the gas-phase dissociative ionization e⁻ + SiMe(OSiH3) → Si(OSiH3) + CH3⁺ + 2 e⁻; CCSD(T)//ωB97X-D3(BJ) (remark: not checked against measurements); thermochemical threshold energy at 0 K: 12.96 eV
Mn at the (10-13)[1-210] symmetric tilt boundary in hexagonal close-packed Ru, 1.5 at/nm² of solute; DFT (r2SCAN) (remark: this method missed its lab check); segregation energy from its most stable site in bulk Ru (negative if bound) (most stable site): -0.32 eV